First-principles data

With DFT-HSE06, we obtain for a neutral niobium vacancy in SnNbTi2 (P4/mmm) (32-atom cell) an electronic density of states near the Fermi level (within about 0.4 eV) of 0.660 states/eV per atom.